First-principles data

With r2SCAN with HSE06 band edges, we obtain for C on As's site in ZnSnAsP (I212121) (in the growth that favours it most) a ΔHf (EF = E_VBM + Eg/2) of 2.34 eV. With r²SCAN, we obtain for the (0001) facet of Fe3 Mn1 (P6₃/mmc, #194) (terminated by Fe3 Mn1 over Fe3 Mn1) a work function Φ of 4.64 eV. Calculations on S(O) in Rh2O3(II)-type Al₂O₃ (8d site (0.15, 0.39, 0.4)) with r2SCAN with HSE06 band edges (remark: further charges may be stable) yield a transition level ε(4+/2+) measured from the VBM of 1.11 eV, a transition level ε(4+/2+) measured down from the CBM of 6.38 eV, a transition level ε(2+/+) measured from the VBM of 1.87 eV, a transition level ε(2+/+) measured down from the CBM of 5.62 eV, a transition level ε(+/0) measured from the VBM of 2.05 eV and a transition level ε(+/0) measured down from the CBM of 5.44 eV. Calculations on a random alloy of B0.933Ir0.067As (F-43m) with r²SCAN yield an E_form of -0.03 eV atom⁻¹.